{"formula": "O vacancy with 2 N in place of 2 O beside it near the interface of amorphous Al2O3 on bixbyite In2O3(001)", "case": "depth into In2O3 (bixbyite) from interface 1: 0.0 Å", "xc": "HSE", "remark": "one site in one model; a metastable level; the defect moves or rebonds away from this site; includes a wider rearrangement of the stack; this method missed its lab check", "+1/0 transition level above the VBM of bixbyite In2O3 [eV]": 1.72}